First-principles data

When HfSi2O6 (C222) is calculated with DFT (PBE), the volume is 17 Å3/atom.
We ran DFT (PBE) on AlCu (R-3m) (+2.4% [0001] uniaxial strain) and found that its N(E) within ~0.2 eV of EF is 0.306 states/eV per atom and its average Fermi velocity is 9.257 10⁵ m/s.
We ran DFT (PBE) on KLaTi2O6 (Cm) and found that its a-axis lattice constant is 5.606 Å, its length of lattice vector b is 5.586 Å, its c is 7.860 Å, its D_calc is 4.988 g/cc and its mean NN distance is 2.065 Å.
When Al4P2BiSb (Pmm2) (-1.2% [010] uniaxial strain) is calculated with PBE+D3(BJ), the strain energy is 1.094 meV/atom and the σ_uniaxial (tensile > 0) is -1.179 GPa.